Calculated properties

Q: What does HSE06 give for monoclinic Ca9Ge2S8 (space group Cm, monoclinic)?
A: The theoretical minimum direct band gap is 1.03 eV and the theoretical band-gap energy (incl. SOC) is 0.99 eV.

Task: estimate the r²SCAN result for trigonal Al2BeCo3 (space group P-3m1, trigonal).
Answer: mean formation energy of a set of vacancies 2.01 eV

Task: estimate the r²SCAN result for orthorhombic Ga4IrRa (space group Pmma, orthorhombic).
Answer: shear modulus 30 GPa and elastic modulus 78 GPa

Q: What does r²SCAN give for trigonal Ta2Hf4La3RbTe2O24 (space group P-3, trigonal)?
A: The average surface energy of the equilibrium crystal shape is 0.63 J/m2, the relative area of the most exposed facet family in the Wulff construction is 66 %, the flatness of the Wulff polyhedron is 3.58, the elongation ratio of the Wulff shape is 1 and the formation energy of a 5-nanometer particle is -2.911 eV atom⁻¹.

Task: estimate the r²SCAN result for the neutral N vacancy (V_{N}) in NbO-type tungsten mononitride.
Answer: change in total cell magnetization due to one vacancy 0.00 Bohr magnetons

Task: estimate the HSE06 result for hexagonal Ra7H12Cl2 (space group P-6, hexagonal).
Answer: theoretical minimum direct band gap 4.45 eV and theoretical band-gap energy (incl. SOC) 4.33 eV

Q: What does r²SCAN give for cubic AlBe4Ir (331) (space group F-43m, cubic) (remark: may be polar)?
A: The γ_surf is 2.69 J/m2.

Q: What does r2SCAN+U give for tetragonal TiPdNa2O4 (space group I4/mmm, tetragonal)?
A: The theoretical density is 4.60 g/cm^3 and the D(EF) is 0.346 per eV per atom.

Task: estimate the r²SCAN result for triclinic HgCuPt7KSi8 (space group P1, triclinic).
Answer: theoretical density 9.86 g/cm^3, crystal binding energy relative to isolated atoms 5.13 eV atom⁻¹ and D(EF) 0.13 per eV per atom

Task: estimate the r²SCAN result for tetragonal Ni3Sb (space group I4/mmm, tetragonal).
Answer: bulk elastic modulus 182 GPa

Task: estimate the r²SCAN result for tetragonal Zn2Co3 (space group P4_12_12, tetragonal).
Answer: bulk elastic modulus 160 GPa

Q: What does r²SCAN give for Mg6PdTe35O78 (space group P1)?
A: The V/N is 14.3 Å³ per atom.

Q: What does r²SCAN give for rhombohedral GdSi62N (space group R3m, rhombohedral)?
A: The theoretical bandgap is 0.25 eV.

Task: estimate the a fit to the RPA's screening (on r2SCAN's bands) result for Ag2In2Te3S (space group C2).
Answer: inverse screening radius 1.16 Å⁻¹

Task: estimate the LDA result for cubic Cu7Se4 (space group P-43m, cubic).
Answer: theoretical bandgap 0.00 eV

Task: estimate the rev-vdW-DF2 result for triclinic Sn3AlPt3CuTe4 (space group P1, triclinic).
Answer: V/N 23.0 Å³ per atom